Computed values

YAsV<sub>2</sub>O<sub>8</sub> (I-4m2)
functional: LDA
remark: without LO-TO splitting
highest-frequency Γ mode without LO–TO splitting: 940 1/cm

Mg2CdZnS4 (R3m)
functional: PET-OMAD-S (machine-learned potential)
remark: without LO-TO splitting
highest-frequency Γ mode without LO–TO splitting: 360 1/cm

MgSnO<sub>2</sub> (I4mm)
functional: PET-OMat-S+D3(BJ) (machine-learned potential)
remark: without LO-TO splitting
highest-frequency Γ mode without LO–TO splitting: 566 1/cm

VAs4 (C2/c)
functional: PBEsol
remark: without LO-TO splitting
highest-frequency Γ mode without LO–TO splitting: 324 1/cm

Nb2Ni (I4/mcm)
functional: PBEsol
remark: without LO-TO splitting
highest-frequency Γ mode without LO–TO splitting: 318 1/cm

KAuH<sub>2</sub> (Immm)
functional: PET-OMAD-S (machine-learned potential)
remark: without LO-TO splitting
highest-frequency Γ mode without LO–TO splitting: 1248 1/cm

Ti3AuN (No. 221)
functional: PBEsol
remark: without LO-TO splitting
highest-frequency Γ mode without LO–TO splitting: 662 1/cm

SnSi<sub>3</sub> (P2/m)
functional: PBEsol
remark: without LO-TO splitting
highest-frequency Γ mode without LO–TO splitting: 466 1/cm

KCuO<sub>2</sub> (Cmcm)
functional: r²SCAN
remark: without LO-TO splitting
highest-frequency Γ mode without LO–TO splitting: 685 1/cm

RbGaGeBr<sub>6</sub> (P312)
functional: r²SCAN
remark: without LO-TO splitting
highest-frequency Γ mode without LO–TO splitting: 206 1/cm

Rb2Cd2F4BrCl (I4mm), at 2 GPa
functional: r²SCAN
remark: without LO-TO splitting
highest-frequency Γ mode without LO–TO splitting: 419 1/cm

AsPO<sub>2</sub>F<sub>6</sub> (P-1)
functional: rVV10
remark: without LO-TO splitting
highest-frequency Γ mode without LO–TO splitting: 1124 1/cm